DFT (PBEsol) predicts that ordered Hg0.5Zn0.5S (P63mc, No. 186) has an atomic volume of 22 A^3/atom. EAM (force field) gives NiAg (P-6m2, No. 187) a Hill shear modulus of 36.25 GPa, a Hill Young's modulus EH of 99.23 GPa, an elastic tensor component C11 of 177.2 GPa, an elastic tensor component C12 of 110.6 GPa, an elastic tensor component C13 of 89.08 GPa and an elastic tensor component C33 of 201.5 GPa. DFT (PBEsol) gives MnFePtNi9 (P4mm, No. 99) (-2.4% isotropic strain within the (110) plane) a magnetic moment of 1.0 μB/atom. SevenNet-l3i5 (machine-learned potential) predicts that Cs2Pb2H3Br3 (Pmm2, No. 25) (remark: doubtful: it relaxed to a cell whose proportions differ from the given one's by over 8%; without LO-TO splitting) has a maximum zone-center phonon frequency (no LO-TO splitting) of 769 cm^-1. DFT (LDA) gives CoMnAs2 (Pmn21, No. 31) (at 8 GPa) a density of states within about 0.2 eV of the Fermi energy of 0.814 states/eV per atom, a spin polarisation near the Fermi level of -60.60 % and a maximum spin magnetic moment on a single atom of 1.069 μB. r2SCAN+D3(BJ) gives ruthenium tetroxide (RuO4) (C2/c, No. 15) (+0.75% isotropic strain within the (100) plane) a unit-cell edge length a of 9.121 angstrom, a cell parameter along the b axis of 4.339 angstrom, a c of 8.333 angstrom, a theoretical density of 3.728 g cm⁻³, a mean distance to the closest neighbouring atom of 1.688 angstrom and a minimum first-shell coordination distance d_min of Ru of 1.688 angstrom. Experimentally, unstrained RuO4 (monoclinic, C2/c) has a density of 3.29 g/cm³ (298 K). DFT (PBEsol) predicts that MgAl2HfO6 (I-42m, No. 121) has a harmonic average of the effective mass of holes over crystal directions of 1.074 m_e. DFT (PBEsol) gives CuCoAl2 (I4/mmm, No. 139) a theoretical density of 6.052 g cm⁻³, a mean distance to the closest neighbouring atom of 2.469 angstrom, a unit-cell edge length a of 4.040 angstrom, a c of 11.87 angstrom and an average distance from the Cu site to its 8 nearest neighbors of 2.507 angstrom.